First-principles data

crystal & space group & functional & remark & result & experiment \\
\hline
(110) tetragonal Ti$_6$CN$_2$ surface & P4$_2$/mnm & DFT-r2SCAN & on (110), with the saddle 0.98 eV below the gas & r2SCAN NH$_3$(g) dissociative chemisorption barrier 0.00 eV & - \\
rhombohedral Ba$_{24}$Nb$_{15}$O$_{60}$(SeO$_4$) & R3m & DFT-HSE06 & - & calculated band gap 2.37 eV & - \\
rhombohedral AuSiP & R3m & r2SCAN+rVV10 & - & volume per atom 20.1 Å³ per atom & - \\
orthorhombic BaAg$_2$SnS$_4$ & I222 & DFT-HSE06 & - & calculated band gap 1.33 eV & band gap = 1.88 eV (orthorhombic, single crystal) \\